Q: What does MS-B86bl give for Au2Sc2Mg [P4/mbm] (remark: doubtful: it includes the strain energy of another functional's geometry)?
A: The formation energy is -0.8 eV/atom.

Task: estimate the DFT (PBEsol) result for PtAg3HgCu3 [Pmmm].
Answer: formation energy 0.1 eV/atom

Q: What does r2SCAN meta-GGA give for CuScMg2 [P4mm]?
A: The formation energy is -0.1 eV/atom.

Task: estimate the OFR2 result for CuCoPd2Ti8 [C2/m] (remark: doubtful: it includes the strain energy of another functional's geometry).
Answer: formation energy -0.3 eV/atom